We ran DFT-r2SCAN on Si substituting for Al (site 2 of 5) in MgLa2Al7 (space group P-4m2) (1 in 28) and found that its energy of substitution is 0.5 eV.
We ran DFT-r2SCAN on an yttrium-for-barium substitution (next to 5 Ba and 4 Ga) in Ba4AuGa (space group P4/mmm, #123) (1 in 16) and found that its energy of substitution is 0.1 eV.
When a bismuth-for-selenium substitution in CuAlSeTe (space group I212121, #24) (1 in 8) is calculated with r²SCAN+rVV10+SOC, the energy of substitution is 2.5 eV.
When Ga substituting for B in NbPtB (space group Cmcm) (1 in 10) is calculated with DFT-r2SCAN, the energy of substitution is 2.3 eV.
We ran DFT (LDA) on a titanium-for-tin substitution in MgTl2SnS4 (space group I-42m, #121) (1 in 4) (remark: doubtful: it includes the strain energy of another functional's geometry) and found that its energy of substitution is -2.6 eV.
When a selenium-for-tellurium substitution (next to 3 Sb) in BiSb2Te3 (space group P-3m1, #164) (1 in 24) is calculated with SevenNet-0 (machine-learned potential) (remark: doubtful: it includes the strain energy of another functional's geometry), the energy of substitution is -0.1 eV.
When a niobium-for-cadmium substitution in chalcopyrite CdGeAs2 (1 in 10) is calculated with PET-OMat-S (machine-learned potential), the energy of substitution is 1.4 eV.
We ran DFT-r2SCAN on a strontium-for-barium substitution in BaCuSi2P3 (space group P21/m, #11) (1 in 6) and found that its energy of substitution is 0.4 eV.
When an arsenic-for-oxygen substitution in IrO2 (space group Pa-3, #205) (1 in 16) is calculated with DFT-PBEsol, the energy of substitution is 3.6 eV.
When Au substituting for Al (site 1 of 2) in SrAl4O7 (space group C2/c) (1 in 8) is calculated with DFT-PBEsol, the energy of substitution is 8.8 eV.
We ran DFT-r2SCAN on Li substituting for Zn in PdCuZnAl (space group P4mm) (1 in 8) and found that its energy of substitution is -0.2 eV.
When an iodine-for-selenium substitution (site 1 of 2) in Hg2Zn3S3Se2 (space group R3m, #160) (1 in 8) is calculated with SevenNet-l3i5+D3(BJ) (machine-learned potential), the energy of substitution is -0.1 eV.
When a silver-for-titanium substitution in TiS2 (space group I41/amd, #141) (1 in 8) is calculated with DFT-HSE06 (remark: doubtful: it includes the strain energy of another functional's geometry), the energy of substitution is 6.5 eV.
We ran PET-OMAD-S (machine-learned potential) on a bismuth-for-germanium substitution in Hf2GeSb (space group P63/mmc, #194) (1 in 8) and found that its energy of substitution is 1.8 eV.
When an indium-for-tin substitution (site 5 of 6) in Sn3Ge3Si (space group Cm, #8) (1 in 18) is calculated with PET-OMAD-S (machine-learned potential), the energy of substitution is 0.2 eV.
We ran DFT-HSE06 on a tantalum-for-hafnium substitution in Hf2Ge (space group I4/mcm, #140) (1 in 16) and found that its energy of substitution is 0.4 eV.